When oxygen vacancy near the a-SiO2/a-InGaZnO4 interface (model 2) (3.4 Å from interface 2 in a-InGaZnO4, coordinated by 1 Ga, 1 In and 1 Zn) is calculated with TASK (remark: one site in one model; shallow levels aren't counted; includes a wider rearrangement of the stack; a lower structure may be missing), the stable charge with the Fermi level at the VBM of amorphous InGaZnO4 is 2 e and the stable charge with the Fermi level at the CBM of amorphous InGaZnO4 is 0.00 e.